the barium scandium niobium oxide Ba3ScNb2O9 (P-3m1) was studied in MS-PBEl, where its density of states N(E) averaged over approximately E_F ± 0.4 eV equals 0.214 states/eV per atom. Within LDA, the tin germanide Sn5Ge7 (P2) is found to have a density of states N(E) averaged over approximately E_F ± 0.4 eV of 0.092 states/eV per atom.